Computed values

trigonal cesium rubidium potassium antimonide (Cs3RbK2Sb2) in P3m1, (11-20) surface, 9.2 Å film | DFT-PBEsol | surface energy per unit area: 0.24 J/m^2
LiNi2P2 in I4/mmm, neutral P vacancy, 25-atom cell, from the pure elements | DFT-r2SCAN | ΔEf: 2.64 eV